Simulation summary

Calculations on the recoil ejection of F from the surface of H/Si₀.₅Ge₀.₅(100)-(2×1) (1 H per dimer atom) + HF (0.8 nm⁻²) (kick along the outward normal to the F atom, which has 1 F-Si bond to the surface and lies 0.76 Å below the highest atom, 1.22 nm² cell at 0 K, one trajectory after a recoil of 8.212 eV) with r2SCAN molecular dynamics yield a displacement of F along the outward surface normal after 6 fs of 0.54 Å, a displacement of F along the outward surface normal after 12.54 fs of 1.07 Å, a displacement of F along the outward surface normal after 18.66 fs of 1.50 Å, a displacement of F along the outward surface normal after 27.06 fs of 2.01 Å, a displacement of F along the outward surface normal after 37.56 fs of 2.53 Å and a displacement of F along the outward surface normal after 49.56 fs of 3.00 Å. With RPBE//rev-vdW-DF2, we obtain for AlClI₃(ads) → AlI₃(ads) + Cl(ads) on Al-terminated θ-phase CuAl₂(001) (remark: an adsorbate has partly split; no saddle was found on the path) a ΔE_max of the proposed path vs. adsorbed reactant of 0.11 eV. Calculations on the reaction SiH2Cl2 → SiH2Cl* + Cl* (dissociative adsorption) on bare Rh(111) surface (0.99 nm² cell) with rev-vdW-DF2//r2SCAN+rVV10 (remark: not checked against measurements; its electronic state is in doubt; other bonds change too; r2SCAN+rVV10's magnetism here may be an artefact) yield a reaction energy relative to the separated reactants of -2.68 eV. Calculations on the Σ17 (223)[1-10] symmetric tilt grain boundary in rock-salt TaC with RPBE (remark: not checked against measurements) yield a work of separation into two free surfaces of 4.06 J/m2. With CCSD(T)//ωB97X-D3(BJ), we obtain for electron-impact ion-pair formation from gas-phase RuO₂(OH) giving RuO(OH)⁺ and O⁻ (remark: not checked against measurements; some of this molecule's thresholds have a large triples correction) a 0 K thermochemical limit for the reaction of 11.83 eV. With ωB97M-V/SMD//B3LYP-D4 with no outer waters, we obtain for [Cu(NH₃)(H₂O)₂]⁺(aq) (distorted T-shaped, singlet) a HOMO eigenvalue of -8.848 eV, an orbital energy of the possibly diffuse LUMO of 0.523 eV, a solvation free energy (continuum model) of -269.2 kJ/mol and an electric dipole moment with respect to the center of mass of 1.20 D. Calculations on an H atom (neighbours Zn at 1.67 Å (which has 4 O), In at 1.91 Å (5 O); nearest O at 2.31 and 2.31 Å) with the most spin in its sphere at interstitial H (charge 0; as H on metal; nearest metals Zn at 1.7 Å, In at 1.9 Å, Ga at 2.8 Å, Zn at 2.8 Å and In at 2.9 Å) in glassy InGaZnO₄ with r²SCAN (remark: a learned potential made the glass; the structure isn't a minimum in HSE06; this form is never the stable one in HSE06) yield a s-orbital spin population in the atom's PAW sphere of 0.152 electrons. With r2SCAN+rVV10, we obtain for a free-standing (011) film of 8 cation layers cut from polar orthorhombic (Pca21) HfO2 (polar axis c, at -1.5% biaxial strain, bare, faces named by its polarization as cut) (remark: not checked against measurements; the film left that phase as it relaxed, and what it became depends on the search) an average metal–oxygen bond distance for O bonded to 3 cations at the positively poled surface of 2.13 Å and an average Bader charge of 3-fold coordinated O on the positive polar surface of -1.31 e. Calculations on an O atom (bonded to 3 Ir of the surface) of adsorbed atomic O on Ir(111), with a quarter layer of O in fcc hollows (2×2) (coverage 0.98 per nm²) with PBEsol ΔSCF on r2SCAN+rVV10 geometries (remark: not checked against measurements) yield a ΔE_B(O 1s) relative to O bound to 2 H in H₂O(g), with the adsorbate-free work function φ added to the Fermi-referenced E_B of -3.73 eV. With ωB97M-V//ωB97X-D3(BJ), we obtain for the initial complex formed between IrCl(CO)₃ and SiCl₂ in the gas phase en route to the insertion product Ir(SiCl₃)(CO)₃ (singlet) (remark: not checked against measurements) a ΔH(298 K) relative to separated reactants of -87.8 kJ/mol. Calculations on Si₃Ge in the P-4m2 structure with 12.5% C occupancy of the Ge sublattice (1.5×10²¹ cm⁻³) (ordered alloy, periodic array of neutral dopants, at the undoped r2SCAN lattice, no spin-orbit coupling) with LAK on r2SCAN geometries (remark: the same calculation in HSE06 missed its lab check) yield a theoretical doping-induced change in the separation of the host-like conduction and valence band edges of -0.007 eV. Calculations on the gas-phase dissociative ionization e⁻ + SiMe3(Me-amd) → SiMe2(Me-amd) + CH3⁺ + 2 e⁻ (Me-amd: N,N'-dimethylacetamidinato) with PBE0-D3(BJ)//ωB97X-D3(BJ) (remark: not checked against measurements) yield a 0 K thermochemical limit for the reaction of 13.40 eV. With r2SCAN-D4/SMD//B3LYP-D4, we obtain for the wet-etch step in which HF in water breaks the Ge-Te bond of the GeTe cluster model GeH₂(OH)-TeGeH₃ (3 further explicit waters, etchant at 1 mol/L, associative path) (remark: this method missed its lab check; the change with temperature is unreliable) a lg(k/s⁻¹) per bond from Eyring theory at 80 °C and c(etchant) = 1 mol/L of 2.2. Calculations on the decomposition of surface-bound CH₂CHCCH₂ to surface-bound CH₂CCHCH and hydrogen adatom on Ru(101̄5) with RPBE//rev-vdW-DF2 (remark: not checked against measurements) yield a ΔE_rxn (species adsorbed separately) of -0.17 eV. With r²SCAN, we obtain for C on Si's site next to a vacancy of Si in α-quartz SiO2 [P3221] (charge 0, C1 symmetry, atom: the defect's O, with 2 O as neighbours) (remark: may depend on the cell's size and k-points) a largest principal self-force constant with all other atoms frozen of 28.0 eV/Å², an on-site force constant along the intermediate principal axis (all other atoms fixed) of 16.8 eV/Å² and an on-site force constant along the softest direction (all other atoms fixed) of 5.68 eV/Å². With r2SCAN+rVV10//rev-vdW-DF2, we obtain for the decomposition of surface-bound AlHI to surface-bound AlI and hydrogen adatom on Cu(111) (remark: this method puts whole depositions too far uphill; an adsorbate has partly split) a ΔE_rxn (species adsorbed separately) of -0.01 eV.